Simulation summary

| compound | space group | functional | average volume per atom [Å³ per atom] |
|---|---|---|---|
| CoSnN2 | P3m1 | BLYP | 13.9 |